First-principles data

* LiTePSe (R3m): GGA-PBEsol energy of formation -0.2 eV/atom
* B3In2N5 (I-4m2), at 2 gigapascals: GGA-PBEsol volume 9 Å³/atom
* Co4Al3Ni3 (P3m1): GGA-PBEsol theoretical band gap 0.0 eV
* SSc4Se2Si (Cmmm): DFT-LDA (remark: doubtful: it includes the strain energy of another functional's geometry) energy relative to the I4/mmm order 14.79 meV/atom